First-principles data

Calculations on a Cu dopant on a Ni site (CuNi) in half-Heusler NiYbSb (substituted fraction x = 1/8) with DFT (PBEsol) yield a spin polarisation in the vicinity of the Fermi level of -26.98 % and a largest single-site spin moment (m_max) of 0.279 μ_B.